Simulation summary

Compound; Symmetry; Case; Functional; Remark; Result; measured
CsRbSiBrI5; Imm2; biaxially strained by +0.8% in the (001) plane; GLLB-SC; -; electron effective mass 0.37 electron masses; -
CdSnS2; P4mm; -; DFT (LDA); -; volume 22.6 Å³ per atom; -
ordered HgS0.5Se0.5; P3m1; -; PET-OMat-S (machine-learned potential); without LO-TO splitting; highest zone-center phonon 251 cm⁻¹; -
YSc3InN5; Imm2; -; SCAN; -; electron effective mass 0.34 electron masses; -
Y4AsO4Cl; P2/m; -1% axial strain in the [010] direction; DFT-PBE; -; electron effective mass 0.69 electron masses; -
ReMoSSe3; P3m1; -; DFT-r2SCAN; -; magnetic moment 0.16 μB per atom; -
SnPtSe4; -; 2D slab, uniaxial strain εyy = +1.2%, y in-plane and ⊥ shortest lattice vector; DFT-PBE; -; "energy relative to the unstrained cell 1.203 meV/atom; uniaxial stress, positive in tension 0.770 N/m"; -
AuMnSi; F-43m; -; DFT-PBE; -; volume 18.0 Å³ per atom; -
ZrO2; P42/nmc; +3.6% uniaxial strain along [110], other dimensions held; DFT-PBEsol; -; "lowest optical phonon at the zone centre (negative if imaginary) 46.19 cm⁻¹; mean electronic relative permittivity 5.617; long-wavelength refractive index (mean over directions) 2.370"; "ZrO2 (tetragonal, P42/nmc): refractive index = 2.05 (film, visible region, approximate); unstrained ZrO2 (tetragonal, P42/nmc): electronic permittivity = 4.9 (average over directions)"
CoAg; Cmmm; -; DFT (LDA); -; magnetic moment 0.83 μB per atom; -
MoIrGe2; P21; -1.6% biaxial strain in the (001) plane; DFT-r2SCAN; -; "lattice constant a 4.853 Å; lattice constant b 4.764 Å; lattice constant c 5.240 Å; density 11.88 g/cm³; mean distance to the nearest neighbour 2.470 Å; shortest distance from Mo to its first shell of neighbours 2.500 Å"; -
ScNbMo2; P2/m; -; DFT-PBEsol; -; volume 16.8 Å³ per atom; -